When Sn at the Σ5 (001) twist GB in bcc Mo (one solute atom per 0.99 nm²) is calculated with PBEsol (remark: only its sign in r2SCAN was checked against measurements), the ΔW_sep per solute atom (Rice-Wang), solute at the most stable site of either fracture surface, negative for embrittlement is -2.00 eV.
We ran RPBE on grain-boundary Zr in fcc Cu (Σ17 symmetric tilt, (410) plane, [001] axis) (one solute atom per 0.79 nm²) (remark: only its sign in r2SCAN was checked against measurements) and found that its ΔW_sep per solute atom (Rice-Wang), solute at the most stable site of either fracture surface, negative for embrittlement is 1.34 eV.